First-principles data

We ran MACE-MPA-0 (machine-learned potential) on NiZn2Te3 (Imm2) and found that its Voigt–Reuss–Hill shear modulus is 16.87 GPa and its isotropic Young's modulus in the Voigt–Reuss–Hill (VRH) scheme is 45.23 GPa.